Simulation summary

Q: What does r2SCAN + harmonic transition-state theory give for a Si dangling bond (backed by three Si, a centre of the Pb family) near the interface of SiO2 on Si(001) (model 3) (0.9 Å into the Si from interface 1, total charge 0, reaction: Si-H + NH3 → Si-NH2 + H2) (remark: one path at one site in one model; only H's modes are counted, with one too many at the saddle; no tunnelling; not checked against measurements)?
A: The hydrogen-to-deuterium isotope effect on the forward reaction rate at 125 °C is 1.9, the hydrogen-to-deuterium isotope effect on the forward reaction rate at 400 °C is 1.4, the KIE (k_H/k_D) of the reverse reaction at 125 °C is 0.8 and the KIE (k_H/k_D) of the reverse reaction at 400 °C is 1.0.

Q: What does r2SCAN + harmonic transition-state theory give for V_O near the a-HfO2/a-SiO2 interface (2.0 Å into the amorphous HfO2 from interface 2, total charge +1, reaction: H in the O vacancy → the vacancy + H on a nearby anion) (remark: one path at one site in one model; only H's modes are counted; no tunnelling; not checked against measurements)?
A: The hydrogen-to-deuterium isotope effect on the forward reaction rate at 125 °C is 1.3, the hydrogen-to-deuterium isotope effect on the forward reaction rate at 400 °C is 1.4, the KIE (k_H/k_D) of the reverse reaction at 125 °C is 3.0 and the KIE (k_H/k_D) of the reverse reaction at 400 °C is 2.1.

Task: estimate the r2SCAN+rVV10 + harmonic transition-state theory result for an intact Al-O bond near the interface of a-Al2O3 on SnO(001) (1.5 Å into the amorphous Al2O3 from interface 1, total charge 0, reaction: Al-O + H2 → Al-H + H-O) (remark: one path at one site in one model; only H's modes are counted, with one too many at the saddle; no tunnelling; not checked against measurements).
Answer: hydrogen-to-deuterium isotope effect on the forward reaction rate at 125 °C 1.5, hydrogen-to-deuterium isotope effect on the forward reaction rate at 400 °C 1.4, KIE (k_H/k_D) of the reverse reaction at 125 °C 2.7 and KIE (k_H/k_D) of the reverse reaction at 400 °C 1.6

Q: What does r2SCAN + harmonic transition-state theory give for O vacancy close to the Ge(001)/SiO2 interface (0.5 Å into the amorphous SiO2 from interface 1, total charge +1, reaction: Si-H-Ge → Si-Ge + H on a nearby anion) (remark: one path at one site in one model; only H's modes are counted; no tunnelling; not checked against measurements)?
A: The hydrogen-to-deuterium isotope effect on the forward reaction rate at 125 °C is 1.7 and the hydrogen-to-deuterium isotope effect on the forward reaction rate at 400 °C is 1.5.

Q: What does r2SCAN + harmonic transition-state theory give for a Ge dangling bond with three Ge back-bonds in the near-interface region of Ge(001) covered by GeO2 (1.5 Å into the Ge from interface 2, total charge 0, reaction: Ge-H + H2O → Ge-OH + H2) (remark: one path at one site in one model; only H's modes are counted; no tunnelling; not checked against measurements)?
A: The hydrogen-to-deuterium isotope effect on the forward reaction rate at 125 °C is 5.1 and the hydrogen-to-deuterium isotope effect on the forward reaction rate at 400 °C is 2.8.

Q: What does r2SCAN + harmonic transition-state theory give for an N vacancy near the interface of Si3N4 on Si(001) (0.5 Å into the Si from interface 2, total charge +1, reaction: among the atoms of the N vacancy + H2, a step that breaks Si-Si and H-H and forms Si-H, Si-H and Si-H) (remark: one path at one site in one model; a more direct path may be much lower; only H's modes are counted, with one too many at the saddle; no tunnelling; not checked against measurements)?
A: The hydrogen-to-deuterium isotope effect on the forward reaction rate at 125 °C is 1.7, the hydrogen-to-deuterium isotope effect on the forward reaction rate at 400 °C is 1.4, the KIE (k_H/k_D) of the reverse reaction at 125 °C is 0.9 and the KIE (k_H/k_D) of the reverse reaction at 400 °C is 0.9.

Task: estimate the r2SCAN + harmonic transition-state theory result for an O vacancy near the interface of SiO2 on 4H-SiC, polar (0001)/(000-1) faces (2.6 Å into the amorphous SiO2 from interface 2, the C face, (000-1), of 4H-SiC against SiO2, total charge 0, reaction: Si-Si + H2 → Si-H + H-Si) (remark: one path at one site in one model; only H's modes are counted; no tunnelling; not checked against measurements).
Answer: hydrogen-to-deuterium isotope effect on the forward reaction rate at 125 °C 1.8, hydrogen-to-deuterium isotope effect on the forward reaction rate at 400 °C 2.0, KIE (k_H/k_D) of the reverse reaction at 125 °C 3.1 and KIE (k_H/k_D) of the reverse reaction at 400 °C 2.1

Q: What does r2SCAN + harmonic transition-state theory give for an O vacancy near the interface of amorphous ZrO2 on amorphous Al2O3 (0.1 Å into the amorphous Al2O3 from interface 1, total charge +2, reaction: H in the O vacancy + H on a nearby anion → the vacancy + H2) (remark: one path at one site in one model; may include a change elsewhere in the stack; only H's modes are counted, with one too many at the saddle; no tunnelling; not checked against measurements)?
A: The hydrogen-to-deuterium isotope effect on the forward reaction rate at 125 °C is 1.4, the hydrogen-to-deuterium isotope effect on the forward reaction rate at 400 °C is 1.2 and the KIE (k_H/k_D) of the reverse reaction at 125 °C is 1.2.

Q: What does r2SCAN + harmonic transition-state theory give for an O vacancy near the HfO2/SiO2/Si0.5Ge0.5(001) interface (Si0.5Ge0.5 strained to Si) (0.3 Å into the Si0.5Ge0.5 from interface 1, the upper (001) face of Si0.5Ge0.5 against SiO2, total charge 0, reaction: Si-Si + H2O → Si-OH + H-Si) (remark: one path at one site in one model; only H's modes are counted; no tunnelling; not checked against measurements)?
A: The hydrogen-to-deuterium isotope effect on the forward reaction rate at 125 °C is 4.3, the hydrogen-to-deuterium isotope effect on the forward reaction rate at 400 °C is 2.4, the KIE (k_H/k_D) of the reverse reaction at 125 °C is 1.9 and the KIE (k_H/k_D) of the reverse reaction at 400 °C is 1.6.

Task: estimate the r2SCAN + harmonic transition-state theory result for a Ga dangling bond back-bonded to three N atoms near the interface of SiO2 on the polar faces of GaN (0.7 Å into the GaN from interface 1, the Ga face, (0001), of GaN against SiO2, total charge 0, reaction: among the atoms of Ga-H + H2O, a step that breaks Ga-H and O-H and forms Ga-O, Ga-H and H-H) (remark: one path at one site in one model; a more direct path may be much lower; only H's modes are counted, with one too many at the saddle; no tunnelling; not checked against measurements).
Answer: hydrogen-to-deuterium isotope effect on the forward reaction rate at 125 °C 1.6 and hydrogen-to-deuterium isotope effect on the forward reaction rate at 400 °C 1.2

Q: What does r2SCAN + harmonic transition-state theory give for an O vacancy near the interface of orthorhombic Hf0.5Zr0.5O2(100) on amorphous SiO2 (5.9 Å into the orthorhombic Hf0.5Zr0.5O2 from interface 1, total charge +2, reaction: H in the O vacancy + H on a nearby anion → the vacancy + H2) (remark: one path at one site in one model; the reactants have a lower arrangement; only H's modes are counted; no tunnelling; not checked against measurements)?
A: The hydrogen-to-deuterium isotope effect on the forward reaction rate at 125 °C is 2.4 and the hydrogen-to-deuterium isotope effect on the forward reaction rate at 400 °C is 1.9.

Task: estimate the r2SCAN + harmonic transition-state theory result for vacant N site near the boundary between Al2O3 and GaN(0001) (3.5 Å into the GaN from interface 2, the N face, (000-1), of GaN against Al2O3, total charge +2, reaction: H in the N vacancy → the vacancy + H on a nearby anion) (remark: one path at one site in one model; only H's modes are counted; no tunnelling; not checked against measurements).
Answer: hydrogen-to-deuterium isotope effect on the forward reaction rate at 125 °C 1.1, hydrogen-to-deuterium isotope effect on the forward reaction rate at 400 °C 1.3, KIE (k_H/k_D) of the reverse reaction at 125 °C 4.2 and KIE (k_H/k_D) of the reverse reaction at 400 °C 2.5

Task: estimate the r2SCAN + harmonic transition-state theory result for a Ga dangling bond (back-bonds to two As and one O) near Al2O3 on In0.5Ga0.5As(001) with a cation-terminated surface (0.5 Å into the In0.5Ga0.5As from interface 1, the upper cation-terminated (001) face of In0.5Ga0.5As against Al2O3, total charge 0, reaction: among the atoms of Ga• + HCl, a step that breaks As-In, In-O, O-Al and Cl-H and forms In-O, In-Cl, Ga-H and Al-O) (remark: one path at one site in one model; a more direct path may be much lower; an end point may not be fully relaxed; the reactants have a lower arrangement; only H's modes are counted; no tunnelling; not checked against measurements).
Answer: hydrogen-to-deuterium isotope effect on the forward reaction rate at 125 °C 2.1 and hydrogen-to-deuterium isotope effect on the forward reaction rate at 400 °C 1.7